DFT results

gaseous GeMeBr2, name: dibromo(methyl)germanium by binary-encounter-Bethe (BEB) theory on Hartree-Fock orbitals with an ωB97M-V threshold (remark: not checked against measurements) => Maxwellian electron-impact ionization rate coefficient at Te = 2 eV 4.8e-16 m³/s, Maxwellian electron-impact ionization rate coefficient at Te = 3 eV 3.7e-15 m³/s, Maxwellian electron-impact ionization rate coefficient at Te = 5 eV 2.3e-14 m³/s, Maxwellian electron-impact ionization rate coefficient at Te = 10 eV 1.1e-13 m³/s
β-Si3N4 [P63/m], Os on Si's site, net spin 0 μB at charge 0 and 1 μB at charge -1 by HISS => generalized coordinate change ΔQ, charge states 0/-1 2.06 amu^½ Å, maximum atomic displacement between charge states 0 and -1 0.15 angstrom
anatase-type TiO2 with Ti-site co-doping by 1 Pb and 2 Ta per 8 formula units, lowest-energy arrangement identified, zero stress, space group P2, ideal anatase setting with a ≤ b, monodomain, clamped (constant-strain) response at 0 K by r²SCAN+rVV10 with PBEsol's Born charges and ε∞ (remark: this method missed its lab check; functionals disagree on how polar it is) => ⟨εs⟩ 34.8, a-axis static dielectric constant 39.5, zero-frequency dielectric constant for E ∥ b 39.5, static dielectric constant along c 25.4
cubic Ge [Fd-3m], 90° Shockley partial dislocation with an Cu interstitial, Burgers vector 1/6⟨112⟩, line along ⟨110⟩, glide plane (111), core structure: glide set, with the double-period reconstruction, one defect per 16.1 Å of line by dielectric-dependent r²SCAN hybrid on r²SCAN geometries (remark: the same calculation in r2SCAN missed its lab check in Si; an electronic state is unsure) => defect–dislocation interaction energy at EF = Eg/2 above the VBM, attraction counted as positive, charge -1 at the core and +1 in bulk 0.47 eV
Ru(0001) bearing 1.0 terrace Cl per nm², etch step *RuCl3 + *Cl → RuCl4(g) (the Ru is an adatom, and takes Cl from the terrace), 1.01 nm² supercell by rev-vdW-DF2//r²SCAN+rVV10 (remark: not checked against measurements; the initial surface has a lower form) => reaction energy to the adsorbed product in its most stable configuration found -0.16 eV
bare Mo(110), surface Mo atom (bonded to H and 10 Mo; level with the adsorbate-free surface's top heavy atom; one of 2 alike) beside reacted B2H6 (split into B2H5 (on Mo) and H (on Mo)), coverage 0.89 per nm² by r²SCAN ΔSCF on r²SCAN+rVV10 geometries (remark: its lab check passed, but had no case like this; other products may be lower) => BE(Mo 3d5/2) relative to the Fermi edge with single-line experimental calibration 227.73 eV, Mo 3d5/2 chemical shift referenced to the substrate's own Mo 3d5/2 line -0.16 eV, Mo 3d5/2 XPS shift due to initial-state effects, measured from the substrate's own peak -0.08 eV, final-state (screening) contribution to the Mo 3d5/2 binding energy shift from the substrate line -0.08 eV
polar orthorhombic (Pca21) ZrO2 with Sc on 6.25% of the cation sites and V on 6.25% of the cation sites, stress-free, one quasi-random Zr28Sc2V2O64 cell by r²SCAN+rVV10 => effective coordination number of scandium 6.3, mean bond length at Sc sites 2.138 angstrom, effective coordination number of zirconium 6.4, mean bond length at Zr sites 2.132 angstrom, effective coordination number of vanadium 4.7, mean bond length at V sites 1.840 angstrom
phenol adsorbed on hydroxylated α-Al2O3(0001), with 15.3 bridging OH per nm², not dissociated, surface concentration 0.73E14 cm-2 by r²SCAN+rVV10 => adsorbate net charge from Bader analysis -0.03 e, change in vacuum level on adsorption 0.31 eV
β-Ga2O3, carbon incorporated on the oxygen sublattice complexed with titanium incorporated on the gallium sublattice (C_O–Ti_Ga), charge -1, at a 4-fold site of O and a 6-fold site of Ga, C1 symmetry, local vibrational mode: the only one by HSE06 at r²SCAN's lattice (remark: its lab check passed, but had no case like this) => harmonic vibrational frequency 930 cm-1
trigonal Ni2Ga3 [P-3m1] by LAK (remark: not checked against measurements) => Fermi surface area (both spin channels included) 21.8 Å⁻², Fermi velocity averaged over the Fermi surface 8.48 ×10⁵ m/s, g(EF), electronic density of states per atom at the Fermi level 0.243 states/(eV atom)
S substituting for W at the coincidence interface of tetragonal WSi2(110) with Ta-terminated WC-type TaN(0001), 1 solute per 0.71 nm², 4:9 surface unit cell match, twist angle 0.2°, TaN strain 3.1% and 2.3% by RPBE (remark: the same calculation in r2SCAN missed its lab check; an idealized interface, with no sites tried inside the TaN; the conductor would break within itself first) => Rice-Wang change in cleavage work per impurity atom (negative when embrittling), impurity left on the WSi2 side of the cleaved interface -3.15 eV
adsorbed NH2 on the (111) surface of iridium, supercell area of 1.03 nm² by optB88-vdW//rev-vdW-DF2 => mean formation energy per adsorbate at 15.5 per nm², against NH3(g) and H2(g) 0.25 eV
amorphous SiO2 with 4.1×10¹⁴ OH/cm², reaction O-H* + MoCl5 → O-MoCl4* + HCl at a full inhibitor layer of (dimethylamino)trimethylsilane (bound by SiMe3(NMe2) + H* → SiC3H9* + C2H7N; 2.8 per nm²), surface cell area 1.45 nm² by r²SCAN+rVV10 (remark: an unconfirmed saddle; one patch of a glass that a learned potential made; the slab has a lower form) => reacting H–Cl bond distance at the saddle point 1.42 angstrom, reacting Mo–O bond distance at the saddle point 2.03 angstrom, reacting O–H bond distance at the saddle point 1.39 angstrom, reacting Mo–Cl bond distance at the saddle point 2.66 angstrom
nitrogen-doped t-Hf0.5Zr0.5O2 (P42/nmc), anion-site dopant fraction 3.12%, compensating oxygen-vacancy fraction 1.56% of O sites, epitaxially strained to the (001) plane of the polar phase at 0% biaxial strain, in its own lowest-energy orientation, single Hf16Zr16O61N2 SQS by r²SCAN+rVV10 (remark: the tetragonal cell is distorted, and is tetragonal only on average) => mean Z* of Hf 5.24 e, mean Z* of Zr 5.33 e, mean Z* of O -2.67 e, mean Z* of N -3.27 e
the reaction Al(C2H5)F* → AlF* + C2H5* on Al-terminated RuAl(100) by harmonic transition-state theory on RPBE//rev-vdW-DF2 => 200 °C forward rate constant, log10(k/s⁻¹) 5.8, 300 °C forward rate constant, log10(k/s⁻¹) 7.0, 400 °C forward rate constant, log10(k/s⁻¹) 7.9, log10(k_rev/s⁻¹) at 300 °C, per site at unit coverages 9.5
Si(100)-(2×1) with one NH2 and one H per dimer, all NH2 on the same side of the dimer row, reaction N-H* + InMe3 → N-InMe2* + CH4 (first ligand exchange), 1.18 nm² supercell by transition-state theory on ωB97M-V//r²SCAN+rVV10 (remark: r2SCAN+rVV10 missed its lab check on barriers) => log10 of the rate constant in s⁻¹ from the adsorbed state at 100 °C -2.2, log10 of the rate constant in s⁻¹ from the adsorbed state at 200 °C 0.9, log10 of the rate constant in s⁻¹ from the adsorbed state at 300 °C 3.0, log10 of the rate constant in s⁻¹ from the adsorbed state at 400 °C 4.4
[Cu(CH5N)(H2O)5]2+ in water, octahedral, doublet, ligand bound by 1 amine N; ligand, in any protonation state: methylamine by B3LYP-D4/C-PCM with no outer waters => highest normal-mode frequency (harmonic) 3838 cm-1
the reaction CH2NCH2* → CH2N* + CH2* on Si-terminated tetragonal WSi2(112) by harmonic transition-state theory on optB88-vdW//rev-vdW-DF2 (remark: the same calculation in rev-vdW-DF2 missed its lab check on barriers; the surface itself rearranges) => 200 °C forward rate constant, log10(k/s⁻¹) -4.4, 300 °C forward rate constant, log10(k/s⁻¹) -1.3, 400 °C forward rate constant, log10(k/s⁻¹) 0.9, log10(k_rev/s⁻¹) at 300 °C, per site at unit coverages -2.2
bilayer of MoSSe (Se-Mo-S from the bottom) on WSe2 midway between AbA BaB and AbA CbC stacking, stacking written from the bottom layer up, anion sites capitalized, lattice mismatch fully accommodated by strain by RPA@PBEsol on r²SCAN+rVV10 geometries (remark: not checked against measurements; sensitive to the layer spacing, which this method didn't relax) => relative stacking energy (AbA BaB set to zero) 24.66 meV per unit cell
Ni/Si-terminated NiSi(111) bearing a Me-amd adlayer, 1.54 nm² cell, Me-amd: N,N'-dimethylacetamidinate by rev-vdW-DF2 => surface work function at 2.6 adsorbates/nm² 3.44 eV, average Bader charge per adsorbate at a coverage of 2.6 nm⁻² -2.00 e, surface work function at 3.2 adsorbates/nm² 1.81 eV, average Bader charge per adsorbate at a coverage of 3.2 nm⁻² -0.91 e, surface work function at 3.9 adsorbates/nm² 1.71 eV, average Bader charge per adsorbate at a coverage of 3.9 nm⁻² -0.90 e
atomic H adsorbed on bare CoSi2(111), ending in a Si-Co-Si trilayer, surface concentration 0.91E14 cm-2 by RPBE (remark: not checked against measurements) => binding energy to the surface (negative if bound) -2.64 eV, adsorption energy per half H2 molecule consumed, free H2 as reference -0.35 eV
surface reaction OSiO* → SiO* + O* on the Al-terminated γ-TiAl(110) surface by harmonic transition-state theory on r²SCAN+rVV10//rev-vdW-DF2 (remark: the same calculation in rev-vdW-DF2 missed its lab check on barriers; the slab's lower magnetic state isn't used) => 200 °C forward rate constant, log10(k/s⁻¹) 9.1, 300 °C forward rate constant, log10(k/s⁻¹) 9.7, 400 °C forward rate constant, log10(k/s⁻¹) 10.2, log10(k_rev/s⁻¹) at 300 °C, per site at unit coverages 6.1
dissociation of PdOCl into PdO and Cl in the gas phase by PBE0-D3(BJ)//ωB97X-D3(BJ) (remark: not checked against measurements) => energy required to break the bond at T = 0 K 3.12 eV
ZnInGaO4 [R3m], As on Ga's site, in the growth that favours it most, with chemical potentials relative to the elements of -1.03 eV for As and -3.02 eV for Ga by r²SCAN with HSE06 band edges (remark: not checked against measurements) => defect formation energy ΔHD,q (q = +2, EF = EV) -3.13 eV, E_form (EF at midgap) -0.10 eV